GGA-PBEsol gives SrAg₄Sb₂ (strontium silver antimonide) (R3̄m, no. 166) a modulus of rigidity of 14 GPa and a tensile modulus of 38 GPa. r2SCAN meta-GGA predicts that UTaN3 (Pnma) has a modulus of rigidity of 128 GPa and a tensile modulus of 326 GPa. r2SCAN meta-GGA gives CaSc₂Te₄ (calcium scandium telluride) (Pnma, no. 62) a modulus of rigidity of 24 GPa and a tensile modulus of 61 GPa. r2SCAN meta-GGA gives NaV2O5 (Pnma) a modulus of rigidity of 33 GPa and a tensile modulus of 84 GPa. r2SCAN meta-GGA gives gamma-lithium metaborate a modulus of rigidity of 121 GPa and a tensile modulus of 294 GPa. r2SCAN meta-GGA gives ScRhGe (scandium rhodium germanide) (Ima2, no. 46) a modulus of rigidity of 77 GPa and a tensile modulus of 197 GPa. r2SCAN meta-GGA gives KYSiS₄ (P2₁, no. 4) a modulus of rigidity of 16 GPa and a tensile modulus of 41 GPa. r2SCAN+U predicts that NiAs2O4 (P42/mbc) has a modulus of rigidity of 30 GPa and a tensile modulus of 80 GPa. r2SCAN meta-GGA predicts that antiperovskite MgCo3C (Pm-3m) has a modulus of rigidity of 107 GPa and a tensile modulus of 268 GPa. r2SCAN+rVV10 predicts that Ag₂In₂SeS₃ (C2, no. 5) has a modulus of rigidity of 13 GPa and a tensile modulus of 36 GPa. r2SCAN+U gives Cr₇IrTa₈O₃₂ (chromium iridium tantalum oxide) (P1, no. 1) a modulus of rigidity of 110 GPa and a tensile modulus of 287 GPa. r2SCAN+D4 predicts that LiC₃₂O₄N₂H₃₃ (P1, no. 1) has a modulus of rigidity of 6 GPa and a tensile modulus of 15 GPa. r2SCAN meta-GGA gives La₂SiO₄Te (Pbcm, no. 57) a modulus of rigidity of 48 GPa and a tensile modulus of 125 GPa. r2SCAN meta-GGA predicts that Cs₇AuSn₈I₈O₄₈ (C2, no. 5) has a modulus of rigidity of 22 GPa and a tensile modulus of 59 GPa. r2SCAN meta-GGA gives ThCr2Si2-type BaRu₂As₂ a modulus of rigidity of 42 GPa and a tensile modulus of 108 GPa. r2SCAN meta-GGA predicts that CsTi6Mo3C6O6 (P-62m) has a modulus of rigidity of 47 GPa and a tensile modulus of 122 GPa. r2SCAN meta-GGA gives CsRu₈Si₆As₂ (P4/mmm, no. 123) a modulus of rigidity of 67 GPa and a tensile modulus of 165 GPa. r2SCAN meta-GGA predicts that Ti₂TcFe intermetallic (P4/mmm, no. 123) has a modulus of rigidity of 64 GPa and a tensile modulus of 170 GPa. GGA-PBEsol gives Ba2CoNi3Si4 (P-4m2) a modulus of rigidity of 23 GPa and a tensile modulus of 63 GPa. r2SCAN meta-GGA predicts that HfW₂B₃ (hafnium tungsten boride) (Pnma, no. 62) has a modulus of rigidity of 203 GPa and a tensile modulus of 497 GPa. r2SCAN+D4 predicts that GaSiTe (R3̄m, no. 166) has a modulus of rigidity of 23 GPa and a tensile modulus of 57 GPa. r2SCAN meta-GGA predicts that FeTa2O6 (P42/mnm) has a modulus of rigidity of 88 GPa and a tensile modulus of 231 GPa. r2SCAN+rVV10 gives Li₂LuYTe₄ (lithium lutetium yttrium telluride) (P2/m, no. 10) a modulus of rigidity of 26 GPa and a tensile modulus of 64 GPa. r2SCAN+U predicts that MgAl₂TiO₆ (magnesium aluminum titanium oxide) (R3, no. 146) has a modulus of rigidity of 126 GPa and a tensile modulus of 317 GPa.